Calculated properties

## L-Mg2NF
r²SCAN shifted to the HSE06 gap results
direct absorption onset at α = 1 μm⁻¹: 3.72 eV
computed absorption edge offset above Eg: 0.12 eV
direct absorption onset at α = 10 μm⁻¹: 4.68 eV
direct contribution to the absorption coefficient at 589 nm: 0.00 per μm
ideal solar cell efficiency for a 0.5 μm thick absorber with direct absorption only: 0.5 %

## Ti5Rh3 [No. 229]
r²SCAN results
real part of the dielectric function at 633 nm: -14
Im(ε) at 633 nm: 24

## Zr2TiPtN [No. 123]
r²SCAN results
unscreened plasma frequency: 3.84 eV
RMS Fermi velocity: 3.88 ×10⁵ m/s
resistivity–mean free path product (ρλ): 14.5 ×10⁻¹⁶ Ω m²
minimum plasma frequency: 3.75 eV
largest principal value of ωp: 4.01 eV
resistivity × MFP along the best axis: 13.4 ×10⁻¹⁶ Ω m²

## Ba2MgAu3As4 [P-4m2]
r²SCAN results
σ_abs/V for a small spherical nanoparticle in water at λ = 400–700 nm: 14 μm²/μm³
σ_abs/V for a small spherical nanoparticle in water at λ = 700–1350 nm: 8.9 μm²/μm³

## Ca2V3O8 [No. 12]
r²SCAN+U shifted to the HSE06 gap results
refractive index at 589 nm for light polarized at 4° to a: 2.01
refractive index n along [010] at λ = 589 nm: 2.22
principal refractive index at 589 nm (axis nearly normal to the ab plane): 2.42

## Y4RhIn3 [No. 123]
r²SCAN results
DOS(EF): 0.49 per eV per atom

## C7H13Cl2N3O2 [No. 4]
r²SCAN+rVV10 shifted to the HSE06 gap results
refractive index n along [010] at λ = 589 nm: 1.56
principal refractive index at 589 nm (axis nearly normal to the ab plane): 1.72
refractive index at 589 nm for light polarized at 10° to a: 1.74

## NaTl2RuF6 [No. 225]
r²SCAN results
E above hull: 0.0 meV/atom
atomization energy per atom: 3.87 eV atom⁻¹
density ρ: 6.96 g/cm^3
ΔHf (incl. SOC): -2.148 eV atom⁻¹

## Ca2MgIn8 [No. 123]
r²SCAN results
CIELAB lightness: 92
color coordinate a*: 0.00
yellowness (b*): 1
C*: 1

## GdMoO4Br [No. 2]
r²SCAN results
5d-projected electron count per Gd site in the occupied bands: 1.1
centroid of the occupied Gd 5d PDOS (E_VBM = 0): -3.81 eV
4f-projected electron count per Gd site in the occupied bands: 7.1
centroid of the occupied Gd 4f PDOS (E_VBM = 0): -3.95 eV
4d-projected electron count per Mo site in the occupied bands: 3.4
centroid of the occupied Mo 4d PDOS (E_VBM = 0): -5.41 eV

## CeCo2Cl8 [No. 15]
r²SCAN+U+rVV10 results
largest magnetic moment from the spin density integrated over an atomic sphere: 2.67 Bohr magnetons
splitting between spin-up and spin-down bands averaged over the top 1 eV of filled states: 0.027 eV
avg. spin splitting (CBM to CBM + 1 eV): 0.001 eV
stabilization energy of the best altermagnetic state over the best competing magnetic state: -0.2 meV per magnetic atom

## Bi(HSeO3)(SeO3) [No. 36]
r²SCAN+rVV10 results
valence band DOS mass: 3.5 m0
effective valence band density of states (300 K): 1.7e+20 per cm³
energy separation ΔE to the next valence band: 0.00 eV

## C5H5BF4KNO [No. 57]
HSE results
computed band-gap energy: 4.98 eV

## Fe3Rh4 [I4/mmm]
r²SCAN results
worst-axis resistivity scaling figure of merit ρ0 × λ: 21.5 ×10⁻¹⁶ Ω m²
current spin polarisation P: 54 %

## Mg2ZrZn [P4mm]
r²SCAN results
PDOS(EF) of zirconium 4d orbitals per eV per atom of Zr: 1.24
PDOS(EF) of zinc 3d orbitals per eV per atom of Zn: 0.014

## SrCu2Ga2Al [Cmcm]
r²SCAN results
CIELAB lightness: 82
color coordinate a*: 0.00
yellowness (b*): -2
C*: 2